First-principles data

ordered Ge0.375Si0.625 in #38, +2% biaxial strain in the (100) plane
functional: WC
remark: doubtful: the gap is so narrow that the bands may be crossed or inverted
calculated band gap: 0.11 eV

KLaHf2O6 in #123
functional: DFT (PBE)
calculated band gap: 3.45 eV

rutile nickel fluoride
functional: DFT (PBE)
calculated band gap: 1.34 eV
lab value: band gap = 9.0 eV

Na2FeO3 in Cmc21, +1% biaxial strain in the (001) plane
functional: PW91
calculated band gap: 0.26 eV

HfTiO4 in Pnc2, +2.4% biaxial strain in the (001) plane
functional: DFT (PBEsol)
calculated band gap: 2.92 eV
lab value: HfTiO4 (orthorhombic, Pbcn): optical gap = 3.42 eV (film, as deposited, indirect allowed transition, XPS Hf:Ti 0.48:0.52, optical absorption)

CoNiAl2 in #4, at 6 GPa
functional: DFT (LDA)
calculated band gap: 0.00 eV

Cu2O in Pn-3m, +2.4% biaxial strain in the (111) plane
functional: revPBE+D3
calculated band gap: 0.41 eV
lab value: unstrained Cu2O (Pn-3m): band gap = 2.1 eV (298 K)

Li4PbSe2I2 in #123
functional: LAK
calculated band gap: 1.36 eV

Sn2GeSi3N8 in Pm, -1.2% uniaxial strain along [001]
functional: PBE+D3
calculated band gap: 1.93 eV

ordered Sn0.5Ge0.5O2 in #65, +0.8% uniaxial strain along [100]
functional: HSE06@PBE
calculated band gap: 2.29 eV

TaNb5N6 in #189, -0.8% biaxial strain in the (0001) plane
functional: DFT (r2SCAN)
calculated band gap: 0.00 eV

In2NP in #115
functional: vdW-DF-C09
calculated band gap: 0.00 eV